First-principles data

Task: estimate the r²SCAN+rVV10 result for the etch step NF3(g) → F (on 1 Ir) + NF2 (on 1 Ir) (NF3 breaking its N-F bond) on bare Ir(111) surface (1.02 nm² cell).
Answer: F-N distance at the transition state (a bond that the reaction breaks) 1.62 Å and lower bound on the transition state's imaginary frequency 241 cm-1

Q: What does r²SCAN+rVV10 give for the etch step NF3(g) → F (on 1 Ti) + NF2 (on 1 Ti) (NF3 breaking its N-F bond) on bare TiC(100) surface (1.21 nm² cell) (remark: a structure isn't fully relaxed)?
A: The F-N distance at the transition state (a bond that the reaction breaks) is 1.61 Å and the lower bound on the transition state's imaginary frequency is 492 cm-1.

Q: What does r²SCAN+rVV10 give for the etch step NF3(g) → F (on 1 Al) + 2 F (each on 2 Al) + N (on 2 Al and 2 Ni) (NF3 breaking its N-F bond) on bare NiAl(110) surface (0.92 nm² cell)?
A: The F-N distance at the transition state (a bond that the reaction breaks) is 1.56 Å and the lower bound on the transition state's imaginary frequency is 303 cm-1.

Q: What does r²SCAN+rVV10 give for the etch step NF3(g) → F (on 1 Ge) + NF2 (on 1 Ge) (NF3 breaking its N-F bond) on bare Ge(100) with tilted surface dimers in a p(2×2) arrangement (1.28 nm² cell)?
A: The F-N distance at the transition state (a bond that the reaction breaks) is 1.59 Å and the lower bound on the transition state's imaginary frequency is 388 cm-1.

Task: estimate the r²SCAN+rVV10 result for the etch step NF3(g) → F (on 1 Mg) + NF2 (on 3 Mg and 1 O) (NF3 breaking its N-F bond) on bare (100) surface of MgO (1.41 nm² cell).
Answer: F-N distance at the transition state (a bond that the reaction breaks) 1.87 Å and lower bound on the transition state's imaginary frequency 226 cm-1